Simulation summary

At the MS0 level, the (001) face of scandium cobalt tin germanide ScCo4Sn2Ge4 (#121) (film 12.4 angstroms in thickness) shows a N(E) within ~0.2 eV of EF of 0.538 states/eV per atom.

According to HSE06 hybrid DFT, RuRhZnSn (F-43m) has a N(E) within ~0.2 eV of EF of 0.233 states/eV per atom and a mean Fermi velocity ⟨vF⟩ of 9.722 10⁵ m/s.

At the r2SCAN meta-GGA level, the (10-10) surface of Zr6Ga2Al (P-62m) (19.5 Å film) shows a N(E) within ~0.2 eV of EF of 1.249 states/eV per atom.

At the vdW-DF level, the (100) face of Sr-Au-Cu compound Sr2AuCu (#11) (film 11.5 angstroms in thickness) shows a N(E) within ~0.2 eV of EF of 0.482 states/eV per atom.

At the v2-sregTM level, the (10-10) surface of YbCuBi (P63mc) (7.9 Å film) shows a N(E) within ~0.2 eV of EF of 0.129 states/eV per atom.

According to r2SCAN meta-GGA, ordered Ba0.5Ca0.5Au (#225) has a N(E) within ~0.2 eV of EF of 0.631 states/eV per atom and a mean Fermi velocity ⟨vF⟩ of 5.810 10⁵ m/s.

According to HSE06 hybrid DFT, a (001)-cut slab of Mg-Zr-Sn compound MgZrSn (approximately 8 Å thick, indexed in the unit cell of the ordered structure) has a N(E) within ~0.2 eV of EF of 0.528 states/eV per atom.

According to HSEsol, the (001) face of V-Al compound V2Al3 (#213) (film 6.6 angstroms in thickness) has a N(E) within ~0.2 eV of EF of 0.613 states/eV per atom.

At the r2SCAN meta-GGA level, the (001) face of Fe-Zn compound FeZn2 (#141) (film 16.3 angstroms in thickness) shows a N(E) within ~0.2 eV of EF of 0.428 states/eV per atom, a spin polarization near EF of -32.69 % and a maximum local spin moment of 2.936 Bohr magnetons.

According to r2SCAN meta-GGA, a (110)-cut slab of CuGeP2 (thickness t ≈ 8 Å (ordered-cell indices), Sb substitution at the outermost P sites) has a N(E) within ~0.2 eV of EF of 0.258 states/eV per atom.

At the GGA-PBEsol level, the (100) surface of NiSbAs (Pmn21) (9.3 Å film) shows a N(E) within ~0.2 eV of EF of 0.470 states/eV per atom.

At the GGA-PBEsol level, the (110) face of cobalt chromium phosphide CoCrP2 (#26) (film 8.2 angstroms in thickness) shows a N(E) within ~0.2 eV of EF of 0.832 states/eV per atom, a spin polarization near EF of 15.84 % and a maximum local spin moment of 1.152 Bohr magnetons.

At the MGGAC level, the (001) surface of Mg5Ga2 (C2/c) (11.3 Å film) shows a N(E) within ~0.2 eV of EF of 0.318 states/eV per atom.

At the SCAN+rVV10 level, a sheet of ZrTe3 (P21/m) (2 layers) shows a N(E) within ~0.2 eV of EF of 0.264 states/eV per atom.

At the SOGGA level, a (110)-cut slab of Co-Pt-Al compound Co3Pt2Al (film thickness ca. 8 Å, Miller indices {110} in the underlying tetragonal lattice, Mn substitution at the outermost Al positions) (remark: doubtful) shows a N(E) within ~0.2 eV of EF of 1.321 states/eV per atom.

At the v2-sregTM level, the Pd-Hg compound PdHg (#198) shows a N(E) within ~0.2 eV of EF of 0.416 states/eV per atom.